Simulation summary

r2SCAN meta-GGA predicts that Ca2PdPt3As4 in P-4m2, No. 115 has a V_zz(Ca) of -0.24 ×10²¹ V/m², a Ca-site field-gradient asymmetry parameter of 0.72, a magnitude of C_Q(Ca) of 0.240 MHz and a Ca NQR frequency ν_NQR (highest line) of 0.049 MHz.